DFT results

PBE gives a sheet of PtSnZr2Se8 (remark: doubtful: it includes the strain energy of another functional's geometry) a ΔE_mix vs. isostructural 2D ZrSnSe4 and 2D ZrPtSe4 of -1.249 meV per atom.